Calculated properties

gaseous Mo(C4H6)(CO)2, name: (butadiene)dicarbonylmolybdenum by binary-encounter-Bethe (BEB) theory on G0W0 levels//ωB97X-D3(BJ) (remark: not checked against measurements) → total electron impact ionisation cross-section at 8 eV 0.241 Å², total electron impact ionisation cross-section at 10 eV 1.40 Å², total electron impact ionisation cross-section at 12 eV 2.76 Å², total electron impact ionisation cross-section at 15 eV 5.09 Å², total electron impact ionisation cross-section at 20 eV 9.98 Å², total electron impact ionisation cross-section at 30 eV 16.9 Å²
gaseous Ru(CO)4(py), name: tetracarbonyl(pyridine)ruthenium by binary-encounter-Bethe (BEB) theory on G0W0 levels//ωB97X-D3(BJ) (remark: not checked against measurements) → total electron impact ionisation cross-section at 8 eV 0.187 Å², total electron impact ionisation cross-section at 10 eV 1.11 Å², total electron impact ionisation cross-section at 12 eV 2.43 Å², total electron impact ionisation cross-section at 15 eV 4.77 Å², total electron impact ionisation cross-section at 20 eV 10.9 Å², total electron impact ionisation cross-section at 30 eV 20.5 Å²
gaseous Nb(OMe)3, name: trimethoxoniobium by binary-encounter-Bethe (BEB) theory on G0W0 levels//ωB97X-D3(BJ) (remark: not checked against measurements) → total electron impact ionisation cross-section at 8 eV 1.12 Å², total electron impact ionisation cross-section at 10 eV 1.94 Å², total electron impact ionisation cross-section at 12 eV 3.01 Å², total electron impact ionisation cross-section at 15 eV 5.08 Å², total electron impact ionisation cross-section at 20 eV 9.27 Å², total electron impact ionisation cross-section at 30 eV 15.2 Å²
gaseous Pt(CO)3(NMe3), name: tricarbonyl(trimethylamine)platinum by binary-encounter-Bethe (BEB) theory on G0W0 levels//ωB97X-D3(BJ) (remark: not checked against measurements) → total electron impact ionisation cross-section at 8 eV 0.0102 Å², total electron impact ionisation cross-section at 10 eV 0.760 Å², total electron impact ionisation cross-section at 12 eV 2.05 Å², total electron impact ionisation cross-section at 15 eV 4.18 Å², total electron impact ionisation cross-section at 20 eV 9.65 Å², total electron impact ionisation cross-section at 30 eV 18.3 Å²
gaseous MoCp2(NH2)2, name: diamidobis(cyclopentadienyl)molybdenum by binary-encounter-Bethe (BEB) theory on G0W0 levels//ωB97X-D3(BJ) (remark: not checked against measurements) → total electron impact ionisation cross-section at 8 eV 0.800 Å², total electron impact ionisation cross-section at 10 eV 2.50 Å², total electron impact ionisation cross-section at 12 eV 5.02 Å², total electron impact ionisation cross-section at 15 eV 9.56 Å², total electron impact ionisation cross-section at 20 eV 17.6 Å², total electron impact ionisation cross-section at 30 eV 28.6 Å²
gaseous W(OH)3, name: trihydroxotungsten by binary-encounter-Bethe (BEB) theory on G0W0 levels//ωB97X-D3(BJ) (remark: not checked against measurements; a ground state's spin is unsure) → total electron impact ionisation cross-section at 8 eV 0.0578 Å², total electron impact ionisation cross-section at 10 eV 0.529 Å², total electron impact ionisation cross-section at 12 eV 1.06 Å², total electron impact ionisation cross-section at 15 eV 2.51 Å², total electron impact ionisation cross-section at 20 eV 5.01 Å², total electron impact ionisation cross-section at 30 eV 8.39 Å²
gaseous InMe(OH2), name: aqua(methyl)indium by binary-encounter-Bethe (BEB) theory on G0W0 levels//ωB97X-D3(BJ) (remark: not checked against measurements) → total electron impact ionisation cross-section at 8 eV 0.323 Å², total electron impact ionisation cross-section at 10 eV 1.03 Å², total electron impact ionisation cross-section at 12 eV 1.72 Å², total electron impact ionisation cross-section at 15 eV 3.05 Å², total electron impact ionisation cross-section at 20 eV 5.21 Å², total electron impact ionisation cross-section at 30 eV 8.23 Å²
gaseous Sn(hmds), name: (bis(trimethylsilyl)amido)tin by binary-encounter-Bethe (BEB) theory on G0W0 levels//ωB97X-D3(BJ) (remark: not checked against measurements) → total electron impact ionisation cross-section at 8 eV 0.639 Å², total electron impact ionisation cross-section at 10 eV 1.47 Å², total electron impact ionisation cross-section at 12 eV 3.05 Å², total electron impact ionisation cross-section at 15 eV 6.94 Å², total electron impact ionisation cross-section at 20 eV 15.1 Å², total electron impact ionisation cross-section at 30 eV 25.6 Å²
gaseous Rh(Me-amd)(cod), name: (1,5-cyclooctadiene)(N,N'-dimethylacetamidinato)rhodium by binary-encounter-Bethe (BEB) theory on G0W0 levels//ωB97X-D3(BJ) (remark: not checked against measurements) → total electron impact ionisation cross-section at 8 eV 0.407 Å², total electron impact ionisation cross-section at 10 eV 2.21 Å², total electron impact ionisation cross-section at 12 eV 4.71 Å², total electron impact ionisation cross-section at 15 eV 9.91 Å², total electron impact ionisation cross-section at 20 eV 19.9 Å², total electron impact ionisation cross-section at 30 eV 33.9 Å²
gaseous Y(EtCp)2, name: bis(ethylcyclopentadienyl)yttrium by binary-encounter-Bethe (BEB) theory on G0W0 levels//ωB97X-D3(BJ) (remark: not checked against measurements) → total electron impact ionisation cross-section at 8 eV 1.90 Å², total electron impact ionisation cross-section at 10 eV 3.89 Å², total electron impact ionisation cross-section at 12 eV 6.00 Å², total electron impact ionisation cross-section at 15 eV 10.7 Å², total electron impact ionisation cross-section at 20 eV 19.4 Å², total electron impact ionisation cross-section at 30 eV 31.6 Å²
gaseous Sn(tBu), name: (tert-butyl)tin by binary-encounter-Bethe (BEB) theory on G0W0 levels//ωB97X-D3(BJ) (remark: not checked against measurements) → total electron impact ionisation cross-section at 8 eV 0.479 Å², total electron impact ionisation cross-section at 10 eV 1.59 Å², total electron impact ionisation cross-section at 12 eV 2.58 Å², total electron impact ionisation cross-section at 15 eV 4.68 Å², total electron impact ionisation cross-section at 20 eV 8.67 Å², total electron impact ionisation cross-section at 30 eV 13.7 Å²
gaseous Ru(CO)3(OH2), name: aquatricarbonylruthenium by binary-encounter-Bethe (BEB) theory on G0W0 levels//ωB97X-D3(BJ) (remark: not checked against measurements) → total electron impact ionisation cross-section at 8 eV 0.107 Å², total electron impact ionisation cross-section at 10 eV 1.04 Å², total electron impact ionisation cross-section at 12 eV 2.12 Å², total electron impact ionisation cross-section at 15 eV 3.54 Å², total electron impact ionisation cross-section at 20 eV 7.06 Å², total electron impact ionisation cross-section at 30 eV 12.5 Å²
gaseous SiMe2(iPr), name: isopropyldimethylsilicon by binary-encounter-Bethe (BEB) theory on G0W0 levels//ωB97X-D3(BJ) (remark: not checked against measurements) → total electron impact ionisation cross-section at 8 eV 0.0999 Å², total electron impact ionisation cross-section at 10 eV 0.470 Å², total electron impact ionisation cross-section at 12 eV 1.15 Å², total electron impact ionisation cross-section at 15 eV 3.12 Å², total electron impact ionisation cross-section at 20 eV 7.75 Å², total electron impact ionisation cross-section at 30 eV 14.1 Å²
gaseous TiF2, name: titanium difluoride by binary-encounter-Bethe (BEB) theory on G0W0 levels//ωB97X-D3(BJ) (remark: not checked against measurements) → total electron impact ionisation cross-section at 8 eV 0.00737 Å², total electron impact ionisation cross-section at 10 eV 0.191 Å², total electron impact ionisation cross-section at 12 eV 0.415 Å², total electron impact ionisation cross-section at 15 eV 0.773 Å², total electron impact ionisation cross-section at 20 eV 1.98 Å², total electron impact ionisation cross-section at 30 eV 3.71 Å²
gaseous LaH(NEtMe)2, name: bis(ethylmethylamido)hydridolanthanum by binary-encounter-Bethe (BEB) theory on G0W0 levels//ωB97X-D3(BJ) (remark: not checked against measurements) → total electron impact ionisation cross-section at 8 eV 0.0864 Å², total electron impact ionisation cross-section at 10 eV 1.56 Å², total electron impact ionisation cross-section at 12 eV 3.41 Å², total electron impact ionisation cross-section at 15 eV 6.83 Å², total electron impact ionisation cross-section at 20 eV 13.5 Å², total electron impact ionisation cross-section at 30 eV 22.6 Å²
gaseous In(C5Me5)Me2, name: dimethyl(pentamethylcyclopentadienyl)indium by binary-encounter-Bethe (BEB) theory on G0W0 levels//ωB97X-D3(BJ) (remark: not checked against measurements) → total electron impact ionisation cross-section at 8 eV 0.405 Å², total electron impact ionisation cross-section at 10 eV 1.62 Å², total electron impact ionisation cross-section at 12 eV 3.21 Å², total electron impact ionisation cross-section at 15 eV 7.27 Å², total electron impact ionisation cross-section at 20 eV 16.1 Å², total electron impact ionisation cross-section at 30 eV 28.3 Å²
gaseous AsH(NEtMe)2, name: bis(ethylmethylamino)arsine by binary-encounter-Bethe (BEB) theory on G0W0 levels//ωB97X-D3(BJ) (remark: not checked against measurements) → total electron impact ionisation cross-section at 8 eV 0.0126 Å², total electron impact ionisation cross-section at 10 eV 0.630 Å², total electron impact ionisation cross-section at 12 eV 1.66 Å², total electron impact ionisation cross-section at 15 eV 4.43 Å², total electron impact ionisation cross-section at 20 eV 10.6 Å², total electron impact ionisation cross-section at 30 eV 19.5 Å²
gaseous SiMe2I, name: iododimethylsilicon by binary-encounter-Bethe (BEB) theory on G0W0 levels//ωB97X-D3(BJ) (remark: not checked against measurements) → total electron impact ionisation cross-section at 8 eV 0.0102 Å², total electron impact ionisation cross-section at 10 eV 0.436 Å², total electron impact ionisation cross-section at 12 eV 1.68 Å², total electron impact ionisation cross-section at 15 eV 3.91 Å², total electron impact ionisation cross-section at 20 eV 7.83 Å², total electron impact ionisation cross-section at 30 eV 12.6 Å²
gaseous Sn(tBu)(NMe2)3, name: (tert-butyl)tris(dimethylamido)tin by binary-encounter-Bethe (BEB) theory on G0W0 levels//ωB97X-D3(BJ) (remark: not checked against measurements) → total electron impact ionisation cross-section at 8 eV 0.0962 Å², total electron impact ionisation cross-section at 10 eV 1.20 Å², total electron impact ionisation cross-section at 12 eV 2.75 Å², total electron impact ionisation cross-section at 15 eV 6.80 Å², total electron impact ionisation cross-section at 20 eV 16.4 Å², total electron impact ionisation cross-section at 30 eV 30.1 Å²
gaseous SnMe3(NiPr2), name: (diisopropylamido)trimethyltin by binary-encounter-Bethe (BEB) theory on G0W0 levels//ωB97X-D3(BJ) (remark: not checked against measurements) → total electron impact ionisation cross-section at 8 eV 0.0857 Å², total electron impact ionisation cross-section at 10 eV 0.496 Å², total electron impact ionisation cross-section at 12 eV 1.64 Å², total electron impact ionisation cross-section at 15 eV 5.16 Å², total electron impact ionisation cross-section at 20 eV 13.3 Å², total electron impact ionisation cross-section at 30 eV 24.7 Å²
gaseous WF(NH2), name: amidofluorotungsten by binary-encounter-Bethe (BEB) theory on G0W0 levels//ωB97X-D3(BJ) (remark: not checked against measurements; a ground state's spin is unsure) → total electron impact ionisation cross-section at 8 eV 0.204 Å², total electron impact ionisation cross-section at 10 eV 1.01 Å², total electron impact ionisation cross-section at 12 eV 1.91 Å², total electron impact ionisation cross-section at 15 eV 3.19 Å², total electron impact ionisation cross-section at 20 eV 5.25 Å², total electron impact ionisation cross-section at 30 eV 7.88 Å²
gaseous ZnMe(NEt2), name: (diethylamido)(methyl)zinc by binary-encounter-Bethe (BEB) theory on G0W0 levels//ωB97X-D3(BJ) (remark: not checked against measurements) → total electron impact ionisation cross-section at 8 eV 0.0624 Å², total electron impact ionisation cross-section at 10 eV 0.458 Å², total electron impact ionisation cross-section at 12 eV 1.10 Å², total electron impact ionisation cross-section at 15 eV 3.09 Å², total electron impact ionisation cross-section at 20 eV 7.34 Å², total electron impact ionisation cross-section at 30 eV 13.6 Å²
gaseous Ag(CNMe), name: (methyl isocyanide)silver by binary-encounter-Bethe (BEB) theory on G0W0 levels//ωB97X-D3(BJ) (remark: not checked against measurements) → total electron impact ionisation cross-section at 8 eV 1.06 Å², total electron impact ionisation cross-section at 10 eV 1.72 Å², total electron impact ionisation cross-section at 12 eV 2.52 Å², total electron impact ionisation cross-section at 15 eV 4.06 Å², total electron impact ionisation cross-section at 20 eV 6.64 Å², total electron impact ionisation cross-section at 30 eV 10.2 Å²
gaseous Sb(SiMe3)2, name: bis(trimethylsilyl)antimony by binary-encounter-Bethe (BEB) theory on Hartree-Fock orbitals with an ωB97M-V threshold (remark: not checked against measurements) → total electron impact ionisation cross-section at 8 eV 0.136 Å², total electron impact ionisation cross-section at 10 eV 1.26 Å², total electron impact ionisation cross-section at 12 eV 2.73 Å²